First-principles data

According to rev-vdW-DF2, CH4 adsorbate on Ni2Al3(10-11), Al-terminated (remark: this method missed its lab check) has an adsorption energy (negative if bound) of -0.13 eV.

At the optB88-vdW//rev-vdW-DF2 level, Si2H6 on Ni-terminated δ-Ni2Si(100) (b < a < c setting) with 2.9 CH2CHCH2 nm⁻² preadsorbed (1.05 nm² cell) (remark: the same calculation in rev-vdW-DF2 missed its lab check on clean surfaces; the layer rearranges into a higher form than its reference, and a lower one may exist; it may split as it lands) shows an adsorption energy (negative if bound) of -1.56 eV and a change in adsorption energy from the clean surface (positive if weaker) of 1.15 eV.

At the ωB97M-V//r2SCAN+rVV10 level, NiCp2 adsorbed on bare monoclinic ZrO2(-111) (coverage 0.75 per nm², intact) (remark: not checked against measurements) shows an adsorption energy (negative if bound) of -1.09 eV.

At the r2SCAN+rVV10//rev-vdW-DF2 level, SiHCl3 adsorbed on Si-terminated NbSi2(10-12) precovered with 16.3 F per nm² (1.53 nm² cell) (remark: the same calculation in rev-vdW-DF2 missed its lab check on clean surfaces; the surface itself rearranges; the layer has a lower arrangement that the search missed; may include a further rebuilding of the surface) shows an adsorption energy (negative if bound) of -0.34 eV.

At the optB88-vdW//rev-vdW-DF2 level, CH3CH2I/Mo(110) with 1.7 preadsorbed C6H5C2H5 per nm² (1.75 nm² cell, PhEt: ethylbenzene) (remark: the same calculation in rev-vdW-DF2 missed its lab check on clean surfaces; the search may have missed a lower arrangement of the layer) shows an adsorption energy (negative if bound) of -1.34 eV.

According to vdW-DF2, distorted cubic TaN(100), bare, with adsorbed BH3 (coverage 0.65 per nm², intact) (remark: the same calculation in r2SCAN+rVV10 missed its lab check; the clean slab has a lower form in this method; the thin slab distorts; counts from the monomer, though the vapour can be largely dimers; the surface is metastable, as it has a lower form) has an adsorption energy (negative if bound) of -1.94 eV.

According to RPBE-D3//r2SCAN+rVV10, Ge(100)-(2×1) with one H on each dimer atom and adsorbed MoCl5 (coverage 0.78 per nm², intact) (remark: not checked against measurements; the gap nearly closes, so it's sensitive to the cell and method) has an adsorption energy (negative if bound) of -0.98 eV.

At the RPA@PBEsol//r2SCAN+rVV10 level, Mo(CO)6 on amorphous HfO2 with fluorine at 6.7 per nm² (coverage 0.84 per nm², intact) (remark: not checked against measurements; one small patch, and a learned potential made the glass; the surface is metastable, as it has a lower form) shows an adsorption energy (negative if bound) of -0.83 eV.

According to vdW-DF2, OH/ZrN(100), clean surface (coverage 0.73 per nm², intact) (remark: the same calculation in r2SCAN+rVV10 missed its lab check; the program warned about an electronic state) has an adsorption energy (negative if bound) of -4.60 eV.

According to ωB97M-V//r2SCAN+rVV10, α-quartz SiO2(10-10) with 7.6 vicinal silanols per nm² and adsorbed HBr (coverage 0.76 per nm², intact) (remark: the same calculation in r2SCAN+rVV10 missed its lab check) has an adsorption energy (negative if bound) of -0.25 eV.

At the RPBE//rev-vdW-DF2 level, AlI adsorbed on Al/Rh-terminated RhAl(110) precovered with 13.8 F per nm² (1.01 nm² cell) (remark: the same calculation in rev-vdW-DF2 missed its lab check on clean surfaces; the surface itself rearranges; the layer rearranges into a lower form than its reference; an adsorbed state may be short-lived; may include a further rebuilding of the surface; the layer is metastable) shows an adsorption energy (negative if bound) of -2.80 eV and a change in adsorption energy from the clean surface (positive if weaker) of -0.11 eV.

According to r2SCAN+rVV10, Sn(NMe2)4 adsorbed on GaN(0001), with OH on three in four of the top Ga atoms and H2O on the rest (coverage 0.95 per nm², intact) (remark: not checked against measurements; the slab has an unscreened polarization field; the surface is metastable, as it has a lower form) has an adsorption energy (negative if bound) of -1.01 eV.

According to rev-vdW-DF2//r2SCAN+rVV10, CH4/a-Si3N4 (4.3 F nm⁻², 4.3 NH nm⁻²) (coverage 0.86 per nm², intact) (remark: not checked against measurements; one small patch, and a learned potential made the glass; the surface is metastable, as it has a lower form) has an adsorption energy (negative if bound) of -0.20 eV.

According to r2SCAN+rVV10, BF3 adsorbed on bare In0.5Ga0.5As(110) (coverage 0.69 per nm², intact) (remark: this method missed its lab check; the alloy is an ordered stand-in) has an adsorption energy (negative if bound) of -0.64 eV.

According to RPBE-D3//r2SCAN+rVV10, SiHMe3 adsorbed on hydroxylated bixbyite Y2O3(111), with 3.1 bridging OH per nm² (coverage 0.52 per nm², intact) (remark: not checked against measurements; at best metastable, as a reacted form is lower in r2SCAN+rVV10) has an adsorption energy (negative if bound) of -0.68 eV.

At the rev-vdW-DF2 level, Al(CH3CH(CH2)CH3)2(CH3) adsorbed on Al-terminated D023-ZrAl3(110) (remark: this method missed its lab check; some starts fell apart, so it may be short-lived) shows an adsorption energy (negative if bound) of -1.45 eV and a formation energy (against Al(s), CH4(g) and H2(g)) of 4.44 eV.

At the rev-vdW-DF2 level, HI adsorbed on Rh(111) precovered with 6.0 Cl per nm² (1.01 nm² cell) (remark: this method missed its lab check on clean surfaces) shows an adsorption energy (negative if bound) of -0.79 eV.

According to ωB97M-V//r2SCAN+rVV10, EtOH adsorbed on 4H-SiC(000-1), with one H on each top C atom (coverage 1.02 per nm², intact) (remark: not checked against measurements) has an adsorption energy (negative if bound) of -0.31 eV.

At the HSE06-D3//r2SCAN+rVV10 level, BF3 on Si0.5Ge0.5(100) where every dimer has OH on its Si atom and H on its Ge atom, these alternating sides along the row (coverage 0.82 per nm², intact) (remark: not checked against measurements; one random arrangement of the alloy) shows an adsorption energy (negative if bound) of -0.78 eV.

At the RPBE//rev-vdW-DF2 level, Ir(CH2CHCH2)3* on CH3C-precovered Ir(111), 5.0 CH3C nm⁻² (1.61 nm² cell) (remark: the same calculation in rev-vdW-DF2 missed its lab check on clean surfaces) shows an adsorption energy (negative if bound) of 1.52 eV.

At the r2SCAN+rVV10 level, CO on clean amorphous Al2O3 (coverage 0.90 per nm², intact) (remark: not checked against measurements; one small patch, and a learned potential made the glass) shows an adsorption energy (negative if bound) of -0.66 eV.

At the rev-vdW-DF2//r2SCAN+rVV10 level, SiMe2(NMe2)2 adsorbed on hydroxylated β-Ga2O3(010), with 5.8 terminal OH and 5.8 bridging OH per nm² (coverage 0.73 per nm², intact) (remark: not checked against measurements) shows an adsorption energy (negative if bound) of -0.91 eV.

According to r2SCAN+rVV10//rev-vdW-DF2, SiH4 adsorbed on Si-terminated TaSi2(10-12) precovered with 7.9 CH3 per nm² (1.53 nm² cell) (remark: the same calculation in rev-vdW-DF2 missed its lab check on clean surfaces; the surface itself rearranges; the layer rearranges into a higher form than its reference, and a lower one may exist; it may split as it lands; the layer has a lower arrangement that the search missed) has an adsorption energy (negative if bound) of -1.08 eV.

At the rev-vdW-DF2//r2SCAN+rVV10 level, WF6/fluorinated hexagonal La2O3(0001), 15.0 nm⁻² F (coverage 0.83 per nm², intact) (remark: not checked against measurements; one of several forms of this termination; the surface is metastable, as it has a lower form) shows an adsorption energy (negative if bound) of -0.28 eV.

At the RPBE//rev-vdW-DF2 level, Cl-precovered Ru(0001) (5.9 Cl per nm²) with adsorbed N2 (1.02 nm² cell) (remark: the same calculation in rev-vdW-DF2 missed its lab check on clean surfaces) shows an adsorption energy (negative if bound) of -0.28 eV and a change in adsorption energy from the clean surface (positive if weaker) of 0.03 eV.

According to ωB97M-V//r2SCAN+rVV10, CH4/InAs(110), clean surface (coverage 0.64 per nm², intact) (remark: the same calculation in r2SCAN+rVV10 missed its lab check) has an adsorption energy (negative if bound) of -0.24 eV.

According to rev-vdW-DF2, atomic Cl on H-precovered (19.2 nm⁻²) Al-terminated θ-CuAl2(001) (1.46 nm² cell) (remark: this method missed its lab check on clean surfaces; the surface itself rearranges) has an adsorption energy (negative if bound) of -3.68 eV and a change in adsorption energy from the clean surface (positive if weaker) of 0.22 eV.

At the RPBE//rev-vdW-DF2 level, the ScCl3 adsorbate on the Al3Sc(111) slab with mixed Al–Sc termination and a pre-existing adlayer of 3.4 CH3CH(CH2)CH3 units per nm² (1.16 nm² cell) (remark: the same calculation in rev-vdW-DF2 missed its lab check on clean surfaces; the layer rearranges into a higher form than its reference, and a lower one may exist) shows an adsorption energy (negative if bound) of 0.96 eV and a change in adsorption energy from the clean surface (positive if weaker) of 2.77 eV.

At the ωB97M-V//r2SCAN+rVV10 level, Si(100)-(2×1) with one Cl on each dimer atom and adsorbed TaF5 (coverage 0.85 per nm², intact) (remark: not checked against measurements; counts from the monomer, though the vapour can be largely dimers; at best metastable, as a reacted form is lower in r2SCAN+rVV10) shows an adsorption energy (negative if bound) of -0.33 eV.

At the r2SCAN+rVV10 level, acetylacetone (enol) adsorbed on hydroxylated MgO(111), with 13.1 bridging OH per nm² (coverage 1.09 per nm², intact) (remark: not checked against measurements; at best metastable, as a reacted form is lower in r2SCAN+rVV10) shows an adsorption energy (negative if bound) of -0.62 eV.

According to RPBE//rev-vdW-DF2, SiH3Cl adsorbed on Si-terminated CoSi2(111) precovered with 2.7 Me-amd per nm² (1.49 nm² cell, Me-amd: N,N'-dimethylacetamidinate) (remark: the same calculation in rev-vdW-DF2 missed its lab check on clean surfaces; the layer has a lower arrangement that the search missed) has an adsorption energy (negative if bound) of 0.43 eV.

At the optB88-vdW//rev-vdW-DF2 level, the SiBr3I adsorbate on a Si/Ti-terminated (131) slab of C54-type TiSi2 (bulk axes a < b < c) (remark: the same calculation in rev-vdW-DF2 missed its lab check; an adsorbate has partly split; some starts fell apart, so it may be short-lived) shows an adsorption energy (negative if bound) of -2.59 eV and a formation energy (against HBr(g), SiH4(g), HI(g) and H2(g)) of -5.58 eV.